With r2SCAN+rVV10, we obtain for the (11-20) surface of AlBN2 [P3m1] (4.3 Å film) an ionization potential of 5.2 eV.